Simulation summary

| compound | space group | system | functional | remark | surface energy [J/m2] | experiment |
|---|---|---|---|---|---|---|
| tetragonal TiWTe8 (100) | P422 | 12.9 Å thick film | PBE | doubtful: it includes the strain energy of another functional's geometry | 0.07 | - |
| alpha-Ti | P63/mmc | (11-20) surface, 7.2 Å film | PBE | doubtful: it includes the strain energy of another functional's geometry | 1.86 | Ti (P63/mmc): mean surface energy 1.7 J/m² |
| trigonal GaAlP2 (11-20) | P3m1 | 7.8 Å thick film | PBE | - | 0.72 | - |
| cubic Rh (metallic rhodium) | Fm-3m | (111) facet, 4.4 Å thick film | PET-MAD-S 1.6 (machine-learned potential) | - | 2.44 | - |
| tetragonal TiVN2 (110) | P4/mmm | 4.1 Å thick film | PBEsol | - | 1.33 | - |
| trigonal AlBN2 (11-20) | P3m1 | 4.3 Å thick film | PW91 | doubtful: it includes the strain energy of another functional's geometry | 1.47 | - |
| rock-salt NbC | Fm-3m | (001) surface, 13.4 Å film | PBE | - | 1.36 | NbC (Fm-3m): mean surface energy 2.35 J/m² |
| mohite (dicopper tin trisulfide) | - | (010) facet, 5.7 Å thick film | PBEsol | - | 0.49 | - |
| monoclinic TiW (100) | P21/m | 5.5 Å thick film | MACE-MPA-0 (machine-learned potential) | - | 2.48 | - |
| tetragonal Bi2O2Se (bismuth oxyselenide) | I4/mmm | (101) facet, 7.4 Å thick film | r2SCAN+D4 | doubtful: it includes the strain energy of another functional's geometry | 0.60 | - |
| W2Mo5 | R-3m | (0001) surface, 6.3 Å film | PBEsol | - | 3.52 | - |
| FeB-type titanium monosilicide (001) | - | 7.4 Å thick film | BLYP | doubtful: it includes the strain energy of another functional's geometry | 1.93 | - |
| orthorhombic TiMoP2 (010) | Imm2 | 4.9 Å thick film | SevenNet-l3i5 (machine-learned potential) | - | 2.07 | - |
| zincite (zinc(II) oxide) | - | (10-10) facet, 11.4 Å thick film | PBEsol | - | 1.25 | - |
| Pb3SeTe2 | P-3m1 | (10-10) surface, 3.9 Å film | LDA | doubtful: it includes the strain energy of another functional's geometry | 0.57 | - |
| orthorhombic ZrTiSi4 (010) | Pmmn | 5.4 Å thick film | PET-OMat-S (machine-learned potential) | - | 1.64 | - |
| TiClF | P63/mmc | (11-20) surface, 8.1 Å film | LDA | - | 0.22 | - |
| orthorhombic PdSeS (010) | Pca21 | 11.4 Å thick film | PET-MAD-S 1.6 (machine-learned potential) | - | 0.68 | - |
| orthorhombic TiNbSi4 (010) | Amm2 | 5.3 Å thick film | PET-OMat-S (machine-learned potential) | - | 1.94 | - |
| trigonal PdNiSi (11-20) | P3m1 | 5.9 Å thick film | LDA | doubtful: it includes the strain energy of another functional's geometry | 2.04 | - |
| trigonal Cu2InGaO4 (10-10) | P-3m1 | 8.2 Å thick film | revPBE+D3(BJ) | doubtful: it includes the strain energy of another functional's geometry | 1.14 | - |
| In3P2As | P3m1 | (11-20) surface, 6.3 Å film | PBEsol | - | 0.67 | - |
| orthorhombic tridymite (silicon dioxide) | C2221 | (110) facet, 13.1 Å thick film | PBEsol+D3(BJ) | doubtful: it includes the strain energy of another functional's geometry | 1.80 | SiO2 (phase not stated): mean surface energy 0.2577 J/m² (powder, filler surface in air, sum of dispersion and polar components, gravimetric wetting measurement) |
| orthorhombic TaNbBi2 (010) | Imm2 | 5.8 Å thick film | PBE | - | 0.93 | - |